Crystal, Case, Functional, Remark, Result
α-quartz SiO2(0001) with 9.7 geminal OH groups per nm², "etch step (*O)Si(OH)3 + HCOOH(g) → *OH + Si(OCHO)(OH)3(g) (HCOOH breaking the last Si-O back bond; once the site has reacted with 1 H2O), 1.44 nm² slab cell", r²SCAN+rVV10, this method missed its lab check on barriers, "activation energy Ea, referenced to the adsorbed state 2.11 eV; transition-state energy relative to the separated reactants 1.35 eV; reverse reaction barrier with the products still adsorbed 1.58 eV"
"Si(100)-(2×1), with one H on each dimer atom", "reaction Si-H* + Mo(NMe2)4 → Si-NMe2* + MoH(NMe2)3 (Mo(NMe2)4 = tetrakis(dimethylamido)molybdenum), 1.18 nm² cell", HSE06-D3(BJ)//r²SCAN+rVV10, "r2SCAN+rVV10 missed its lab check on barriers; an electron probably moves on adsorption; from a constrained structure, not a true saddle", activation energy Ea referenced to the adsorbed state 1.23 eV